DFT results

Calculations on SiO2 (P4_2/mnm) (rutile-type, pulled along [100] with all other stress components at zero) with r²SCAN yield a frequency of the softest non-translational phonon mode in a small supercell under 10% tensile strain (negative values denote imaginary modes) of 3.45 THz. Calculations on Ru (P6_3/mmc) (pure shear stress on the (0001) plane in the [2-1-10] direction) with r²SCAN (remark: past the first instability in r2SCAN) yield a frequency of the softest non-translational phonon mode in a small supercell under 10.5% shear strain (negative values denote imaginary modes) of -2.34 THz and a frequency of the softest non-translational phonon mode in a small supercell under 14% shear strain (negative values denote imaginary modes) of -4.37 THz. With r²SCAN, we obtain for TaAl3 (I4/mmm) (D0₂₂ lattice at a fixed pressure of 8 GPa, sheared on the (001) plane along [010], other stress components relaxed, stress and strain referenced to the compressed state) (remark: past the first instability in r2SCAN) a frequency of the softest non-translational phonon mode in a small supercell under 24.5% shear strain (negative values denote imaginary modes) of -1.62 THz. Calculations on Ta (Im-3m) (pure shear stress on the (123) plane in the [-1-11] direction) with r²SCAN (remark: past the first instability in r2SCAN) yield a frequency of the softest non-translational phonon mode in a small supercell under 17.5% shear strain (negative values denote imaginary modes) of -0.38 THz. With r²SCAN, we obtain for PtAl2 (Fm-3m) (fluorite phase, compressive loading parallel to [110], uniaxial stress condition) (remark: past the first instability in r2SCAN) a minimum phonon frequency over q-points commensurate with a small supercell at a compressive strain of 6% (excluding acoustic modes at Γ, imaginary given as negative) of -1.06 THz. Calculations on RuSi (Pm-3m) (in compression along [100], other stresses relaxed) with r²SCAN yield a minimum phonon frequency over q-points commensurate with a small supercell at a compressive strain of 8% (excluding acoustic modes at Γ, imaginary given as negative) of 3.17 THz. With r²SCAN, we obtain for NiAl (Pm-3m) (relaxed (110)[001] shear, constant hydrostatic P = 4 GPa, stress and strain measured from the pressurized state) (remark: past the first instability in r2SCAN) a frequency of the softest non-translational phonon mode in a small supercell under 21% shear strain (negative values denote imaginary modes) of -1.66 THz. With r2SCAN+rVV10, we obtain for WSe2 (P6_3/mmc) (2H phase, sheared along [2-1-10] on (0001), remaining stresses zero) a frequency of the softest non-translational phonon mode in a small supercell under 6.1% shear strain (negative values denote imaginary modes) of 0.40 THz. With r²SCAN, we obtain for WC (P-6m2) (WC structure, uniaxial tensile stress along [2-1-10] superimposed on a constant 2 GPa hydrostatic tension, stress and strain measured from the hydrostatically prestressed state) a frequency of the softest non-translational phonon mode in a small supercell under 20% tensile strain (negative values denote imaginary modes) of 3.35 THz. With r²SCAN, we obtain for W (Pm-3n) (A15 phase, pure shear stress on the (011) plane in the [100] direction) a frequency of the softest non-translational phonon mode in a small supercell under 24.5% shear strain (negative values denote imaginary modes) of 0.83 THz. With r²SCAN, we obtain for SnO2 (P4_2/mnm) (rutile-type, pulled along [110] with all other stress components at zero) (remark: past the first instability in r2SCAN) a frequency of the softest non-translational phonon mode in a small supercell under 10% tensile strain (negative values denote imaginary modes) of -2.66 THz and a frequency of the softest non-translational phonon mode in a small supercell under 12.5% tensile strain (negative values denote imaginary modes) of -3.96 THz. With r²SCAN, we obtain for VC (Fm-3m) (in tension along [111], other stresses relaxed) (remark: run without spin, though a magnetic state lies lower at the highest stress) a frequency of the softest non-translational phonon mode in a small supercell under 5% tensile strain (negative values denote imaginary modes) of 3.67 THz and a frequency of the softest non-translational phonon mode in a small supercell under 7.5% tensile strain (negative values denote imaginary modes) of 2.57 THz. With r²SCAN, we obtain for VSi2 (P6_222) (C40 structure, uniaxial tension along [10-10], all other stress components relaxed) a frequency of the softest non-translational phonon mode in a small supercell under 12.5% tensile strain (negative values denote imaginary modes) of 3.19 THz.